| Compound | Symmetry | Case | Theory | Remark | Result |
|---|---|---|---|---|---|
| gas-phase abstraction Ru(C6H6)(chd) + F → Ru(cyclo[CH2CHCHCHCHCH])(C6H6) + HF | - | chd: 1,3-cyclohexadiene | ωB97X-D3(BJ) | - | reaction entropy at 298 K and 1 bar 21.6 J/(mol K); zero-point contribution to the reaction enthalpy -11.9 kJ/mol |
| rutile TiO<sub>2</sub> | P4<sub>2</sub>/mnm | substitutional Co impurity at the Ti site, charge -1, spin 2, about D2h symmetry, nucleus: O with 3 Ti at 1.94 to 1.99 Å, 4.5 Å from the atom with the most spin, mean of 2 alike | DD-PBE0 on HSE06 geometries | the ground state is unsure; the sign means little, as η is near 1 | quadrupole coupling eQVzz/h of ¹⁷O 1.49 MHz |
| clean NiAl(110) surface | - | ordered monolayer of the carboxylic acid C7H6O2 (R-COOH → RCOO* + ½ H2, R = phenyl) | rev-vdW-DF2 | not checked against measurements; a small difference, which magnifies errors | reaction energy per added molecule (on going from 3.46 to 4.33 per nm², negative if favourable) -2.2 eV |
| (2×1) Si(100) with one hydrogen atom chemisorbed on each atom of the surface dimers | - | etch step H2O2(g) → H2O (near the surface, with no covalent bond to it) + O (on the site's neighbour Si and a further Si), with the surface's Si-Si parted (the first reaction of H2O2 near the C-Si back bond of (*Si)2(*SiH)CH; C in place of the reacting Si atom), cell area 1.18 nm² | transition-state theory on HSE06-D3(BJ)//r²SCAN+rVV10 with a ωB97M-V cluster correction | r2SCAN+rVV10 missed its lab check on barriers; another bond may react more easily | log10 of the rate of crossing the barrier in s⁻¹ (from the gas at 1 Torr, per free site, 25 °C) -9.0; log10 of the rate of crossing the barrier in s⁻¹ (from the gas at 1 Torr, per free site, 250 °C) -4.0; log10 of the rate of crossing the barrier in s⁻¹ (from the gas at 1 Torr, per free site, 600 °C) -1.2; log10 of the rate constant of crossing the barrier in s⁻¹ (from the adsorbed state, 25 °C) -4.5; log10 of the rate constant of crossing the barrier in s⁻¹ (from the adsorbed state, 250 °C) 2.6; log10 of the rate constant of crossing the barrier in s⁻¹ (from the adsorbed state, 600 °C) 6.4 |
| amorphous Si3N4 with 4.3 F and 4.3 NH per nm² | - | etch step (*N)2(*NH)SiF + HF(g) + NH3(g) → (*N)(*NH)SiF2 + *NH + NH3(g) (HF breaking the Si-N back bond (to *N), with NH3 as the proton's relay), at the Si that starts bonded to F at 1.59, N at 1.69, N at 1.80 and N at 1.84 Å, whose 1.84 Å bond breaks, 1.16 nm² cell | r²SCAN+rVV10 | one patch of a glass that a learned potential made; one site of one small amorphous model; the surface is metastable, as it has a lower form | zero-point correction to the activation barrier (from the adsorbed state) 0.00 eV; zero-point correction to the transition-state energy (relative to the separated reactants) 0.17 eV; zero-point correction to the co-adsorption energy of both molecules before reaction 0.17 eV |
| amorphous ternary oxide containing indium and gallium in a mole ratio of 2 to 1 | - | O atom (bonded to 3 In and 1 Ga; 3.17 Å from the defect) at an O vacancy (charge 0; the missing O was bonded to 2 In and 1 Ga; nearest metals In at 1.6 Å, Ga at 1.7 Å, In at 2.6 Å, In at 3.3 Å and In at 3.6 Å) | HSE06 on r²SCAN geometries | such values missed their lab check; a learned potential made the glass | quadrupole coupling C_Q of ¹⁷O 1.21 MHz |
| isolated O adatom on Ru(10-10) | - | - | transition-state theory on PBEsol | the same calculation in r2SCAN+rVV10 missed its lab check on barriers | rate per path of hopping in the easiest direction (25 °C) 64000 s⁻¹; rate per path of hopping in the easiest direction (100 °C) 2.7e+06 s⁻¹; rate per path of hopping in the easiest direction (250 °C) 2e+08 s⁻¹; rate per path of hopping in the easiest direction (400 °C) 2.1e+09 s⁻¹ |
| amorphous InGaZnO_x (In/Ga/Zn molar ratio 3/1/1) | - | Zn atom (bonded to 4 O; 3.52 Å from the defect) at an O vacancy (charge 0; the missing O was bonded to 4 In; nearest metals In at 1.9 Å, In at 2.3 Å, In at 2.6 Å, In at 2.6 Å and In at 2.8 Å) | r2SCAN meta-GGA | not checked against measurements; a learned potential made the glass; it may ionize in a larger cell; with the core hole its sign may differ | initial-state Zn 1s binding-energy shift (relative to its element's mean in the defect-free film) -0.14 eV; initial-state Zn 1s binding-energy shift (relative to the same atom without the defect) -0.04 eV |